| Crystal | Symmetry | Theory | Result |
|---|---|---|---|
| sodium metaphosphate | P-1, #2 | HSE06 | computed lowest direct bandgap 7.33 eV |
| Mg2ZnS3(310) surface | Cmc21, #36 | r²SCAN+rVV10 | γ_surf 0.68 J/m² |